First-principles data

crystal  symmetry  system  functional  remark  result
shorted parallel-plate capacitor made of (0001)-oriented WZ Zn$_{0.67}$Mg$_{0.33}$O and (111)-oriented, zirconium-terminated ZrN electrodes  -  8 cation planes thick, ordered alloy with zigzag chains of the rarer cation, rock-salt ZrN strained to fit the film, single domain, at the interface that the polarization points toward  r²SCAN+rVV10  not checked against measurements; an interface reacted  areal number density of film Mg to electrode Zr contacts 11.0 per nm²; shortest Mg(film)–Zr(electrode) distance 3.70 Å; average Mg(film)–Zr(electrode) contact distance 3.72 Å
amorphous In-Ga-Zn oxide (In:Ga:Zn = 2:1:1)  -  In atom (bonded to 6 O at 2.15 to 2.35 Å), defect-free, quenched sample 8  LAK on r²SCAN geometries  such values missed their lab check, which had only other elements; a learned potential made the glass  C_Q(¹¹⁵In) -132 MHz
bare (110) surface of GaSb  -  etch step *SbH2 + *SbH → *Sb + SbH3(g) (SbH3 forming from SbH2 and a neighbouring SbH; once the site has reacted with 3 HCl), lateral cell size: 1.58 nm²  rev-vdW-DF2//r²SCAN+rVV10  not checked against measurements; a better way to the gas may need less; a higher saddle may lie on the way; includes a rearrangement after desorption; other bonds change too; the initial surface may have a lower form; the path doesn't form the gaseous product  overall E$_{a}$ (max. rise from any state to a later one, incl. desorption) 1.36 eV
TiSi$_{2}$  Cmcm  suspended 0.95 nm diameter [001]-oriented nanowire, 18-atom Ti$_{6}$Si$_{12}$ repeat unit  RPBE on rescaled r²SCAN geometries  this method missed its lab check on elements' work functions  WF 4.13 eV
reaction Ir(MeCp)(cod)* → Ir(cod)* + (MeCp)* on Ir(111) precovered with 5.0 O per nm²  -  1.61 nm² cell, cod: 1,5-cyclooctadiene  r²SCAN+rVV10//rev-vdW-DF2  the same calculation in rev-vdW-DF2 missed its lab check on clean surfaces' barriers; the barrier may be too high, as the path starts above the reactants' lowest state; the saddle is mainly another motion than the bond's breaking; the clean surface's value is doubtful  transition-state destabilisation relative to the clean surface, both energies referenced to the gas (positive = less stable) -0.13 eV
unsupported (011) nanosheet comprising 8 cationic layers of orthorhombic Pca21-Hf$_{0.5}$Zr$_{0.5}$O$_{2}$  -  polarization along c, alternating Hf and Zr planes, 2 F⁻ adsorbed on the positive surface and as many O replaced by F on the negative surface per 37 Å² cell  r²SCAN+rVV10  not checked against measurements; it may have no barrier to the lower form; only metastable  interlayer relaxation between cation layers 1 and 2 relative to the bulk (numbered from the positive polar surface) -14.3 %; interlayer relaxation between cation layers 2 and 3 relative to the bulk (numbered from the positive polar surface) 3.1 %; interlayer relaxation between cation layers 3 and 4 relative to the bulk (numbered from the positive polar surface) -4.4 %; interlayer relaxation between cation layers 4 and 5 relative to the bulk (numbered from the positive polar surface) -4.1 %; interlayer relaxation between cation layers 5 and 6 relative to the bulk (numbered from the positive polar surface) -3.6 %; interlayer relaxation between cation layers 6 and 7 relative to the bulk (numbered from the positive polar surface) 1.4 %
β-Si3N4(0001) with 6.0 NH2 and 6.0 NH per nm²  -  reaction N-H* + Cu(hfac)(vtms) → N-Cu(vtms)* + Hhfac (first ligand exchange; vtms = vinyltrimethylsilane), 1.50 nm² cell  HSE06-D3(BJ)//r²SCAN+rVV10  not checked against measurements  E(pre-reaction complex) − E(surface) − E(gas-phase reactant) -1.38 eV; ΔE from infinitely separated reactants to infinitely separated products 1.11 eV; final-state energy with the by-product desorbed, referenced to the isolated reactants (best site found) 0.75 eV; ΔE (separated reactants → adsorbed products, before desorption) 0.56 eV; desorption energy E$_{des}$ of the gaseous product 0.56 eV
an O vacancy near the interface of amorphous Hf0.5Zr0.5O2 on amorphous SiO2  -  1.2 Å into the amorphous Hf0.5Zr0.5O2 from interface 1, total charge 0, reaction: the O vacancy + H2 → 2 H on its cations  HSE06 + transition-state theory with a kT/h prefactor  one path at one site in one model; may include a change elsewhere in the stack; not checked against measurements  log10(k$_{rev}$/s⁻¹) with zero-point energy correction at 125 °C -11.3; log10(k$_{rev}$/s⁻¹) with zero-point energy correction at 400 °C -1.2
bixbyite In2O3  Ia-3  interstitial H next to interstitial O, net spin 1 μB at charge +2 and 0 μB at charge +1, in a metastable form at charge +2  DFT (r2SCAN)  the pair isn't bound at some charges; one charge would lose its carrier to a band; such energies were too low in their lab check  classical (Franck-Condon) emission energy for radiative electron capture at charge +2 0.96 eV
Ni(NH$_{3}$)$_{5}$(H$_{2}$O)³⁺ (aq)  -  octahedral, S = 1/2  B3LYP-D4/C-PCM with no outer waters  -  O–H bond length for the most positively charged H 0.972 Å; ZPE correction 585.1 kJ mol⁻¹; ligancy of Ni 6
aqueous conversion of [Ca(C6H4O2)(OH)(H2O)5]⁻ (distorted dodecahedral, singlet, ligand bound by 2 phenolic O) to [Ca(C6H4O2)(OH)(H2O)5]⁻ (pentagonal bipyramidal, singlet, ligand bound by 1 phenolic O)  -  ligand, in any protonation state: catecholate  r²SCAN-D4/SMD//B3LYP-D4 with no outer waters  not checked against measurements  ΔG° at 25 °C -1.9 kJ mol⁻¹
4H-SiC  P63mc  Se on C's site, 4H polytype, charge +2, on the C site with 4 Si at 1.89 Å, atom: Si with 3 C at 1.83 Å and 1 Se at 2.26 Å, 2.3 Å from the defect  PBEsol ΔSCF on r²SCAN geometries  such values missed their lab check; the frozen core may make Si's shifts 10 to 20% too large  Si 2p core-level shift relative to the same site in the perfect crystal 1.27 eV; Si 2p core-level shift with respect to the site-averaged pristine bulk value 1.25 eV
zincite (ZnO)  -  N$_{O}$, q = +1, S = 2/2, n$_{def}$ = 1×10²⁰ cm⁻³, without phonon–carrier scattering, orientational average  HSE06 (partly with r²SCAN force constants) + T-matrix and Boltzmann transport  the same calculation in r2SCAN missed its lab check on dopants that give free carriers; leaves out scattering by the defect's spin or reorientation; from a small supercell, whose images affect the defect strongly  lattice thermal conductivity κ$_{L}$ at 300 K in the mass-only approximation for defect scattering 54.1 W m-1 K-1
ZrB2  P6/mmm  Ir on Zr's site, rich limits set by the pure elements or spontaneous vacancies, ignoring other compounds  PBEsol on r²SCAN geometries  not checked against measurements; may not be converged with the cell's size  defect formation energy of dissolved Ir, Zr-rich chemical potentials, bulk Ir reference 5.49 eV; defect formation energy of dissolved Ir, B-rich chemical potentials, bulk Ir reference 2.25 eV
low-density a-SiO$_{2}$  -  one NO molecule, guest in the most stable position of one cell, its centre 3.17 Å from the nearest atom of the empty glass, nearest guest–host pair N–O at 2.97 Å  r²SCAN on r²SCAN+rVV10 geometries  not checked against measurements; the glass is a bond-switching model; the search can miss sites where the gas takes an electron or reacts  dissolution energy (referenced to the free gas, negative if favorable) -0.13 eV
amorphous indium zinc oxide with an atomic In:Zn ratio of 5:1  -  In atom (bonded to 6 O; 3.24 Å from the defect) at interstitial H (charge -1; as H on metal; nearest metals In at 1.9 Å, In at 1.9 Å, In at 3.2 Å, In at 3.2 Å and In at 3.5 Å)  LAK on r²SCAN geometries  such values missed their lab check, which had only other elements; a learned potential made the glass; usually not the lowest form at this charge; includes a lasting rearrangement of the glass  C_Q(¹¹⁵In) 165 MHz